{"compound": "cubic Ni8Y3", "space_group": "Im-3m, No. 229", "method": "r2SCAN", "magnetic moment [μB per atom]": 0.14}
{"compound": "monoclinic O5SnZr2", "space_group": "P2_1/c, No. 14", "method": "r2SCAN", "density [g/cm³]": 5.92, "cohesive energy [eV/atom]": 6.74}
{"compound": "monoclinic LiNa2NbO4", "space_group": "P2/c, No. 13", "method": "HSE06", "calculated band gap [eV]": 5.68}
{"compound": "orthorhombic Cr3O20Sb3Sn4", "space_group": "Cmm2, No. 35", "method": "r2SCAN", "volume [Å³ per atom]": 11.3}
{"compound": "Bi3Mg2Br4", "space_group": "P3", "method": "HSE06", "calculated band gap [eV]": 0.09}
{"compound": "Ag2CdGeTe3Se", "space_group": "Cm", "method": "derived from HSE06, and from the study of doping limits (r2SCAN+rVV10, against HSE06's band edges)", "span between the two doping limits [eV]": 0.31}
{"compound": "cubic Ni6Si2Zr3", "space_group": "Im-3m, No. 229", "method": "r2SCAN", "formation energy [eV per atom]": -0.70}
{"compound": "antiperovskite GeOSr3", "space_group": "Pnma, No. 62", "method": "HSE06", "calculated least direct gap [eV]": 0.75}
{"compound": "hexagonal Cu2O3Ti", "space_group": "P6_3/mmc, No. 194", "method": "HSE06", "magnetic moment [μB per atom]": 0.00}
{"compound": "monoclinic O15Sn3Ta5", "space_group": "Cm, No. 8", "method": "r2SCAN", "formation energy [eV per atom]": -2.58}
{"compound": "tetragonal S4Sc2Zr", "space_group": "I4/mmm, No. 139", "method": "r2SCAN", "shear modulus [GPa]": 62, "Young's modulus [GPa]": 153}
{"compound": "CsLi2Al3O6", "space_group": "P21/m", "system": "no spin", "method": "r2SCAN", "volume [Å³ per atom]": 11.5}
{"compound": "rhombohedral Ba3H6O3Sc2", "space_group": "R-3c, No. 167", "method": "r2SCAN", "shear modulus [GPa]": 33, "Young's modulus [GPa]": 82}
{"compound": "hexagonal B6Hf2Y", "space_group": "P6/mmm, No. 191", "method": "r2SCAN", "density [g/cm³]": 8.92, "energy above competing phases [meV/atom]": 33, "cohesive energy [eV/atom]": 6.90, "states at Fermi level [per eV per atom]": 0.16}
{"compound": "tetragonal AlPb2Ti5", "space_group": "P4/mmm, No. 123", "system": "face: (0 0 1)", "method": "a learned potential, on slabs that it relaxed and DFT didn't", "mean surface energy of the equilibrium shape, from slabs that a learned potential relaxed and DFT didn't [J/m²]": 1.30, "share of the equilibrium shape on its main form of face, from slabs that a learned potential relaxed and DFT didn't [%]": 37, "flatness of the equilibrium shape, from slabs that a learned potential relaxed and DFT didn't": 1.04, "elongation of the equilibrium shape, from slabs that a learned potential relaxed and DFT didn't": 1, "sphericity of the equilibrium shape, from slabs that a learned potential relaxed and DFT didn't": 0.95, "share of the equilibrium shape on {001}, from slabs that a learned potential relaxed and DFT didn't [%]": 16}
{"compound": "tetragonal Ir2SbSnTaZr", "space_group": "P-4m2, No. 115", "system": "(112) facet", "method": "PBEsol", "surface energy [J/m²]": 2.05}
{"compound": "greenockite (cadmium sulphide)", "method": "r2SCAN+rVV10", "magnetic moment [μB per atom]": 0.00}
{"compound": "orthorhombic AgCsPaSbSe2", "space_group": "Cmcm, No. 63", "system": "elements: metals", "method": "r2SCAN", "remark": "another defect is cheaper", "energy of the cheapest swap of two unlike atoms [eV]": 2.98}
{"compound": "Zr14N19", "space_group": "C2/m", "method": "r2SCAN", "bulk modulus [GPa]": 189}
{"compound": "LiAlSi2N4", "space_group": "Pc", "system": "neutral N vacancy, N-rich", "method": "r2SCAN", "formation energy [eV]": 5.71}
{"compound": "LuSc4RhPd3Cu", "space_group": "P4/nmm", "method": "r2SCAN", "formation energy [eV per atom]": -0.78}
{"compound": "triclinic Al3CaO16RbSi5", "space_group": "P-1, No. 2", "method": "r2SCAN+rVV10", "volume [Å³ per atom]": 13.8}
{"compound": "triclinic As6CdO24Ti4", "space_group": "P-1, No. 2", "method": "r2SCAN", "bulk modulus [GPa]": 55}
{"compound": "orthorhombic silver sulphate", "system": "(011) facet", "method": "r2SCAN+rVV10", "surface energy [J/m²]": 0.53}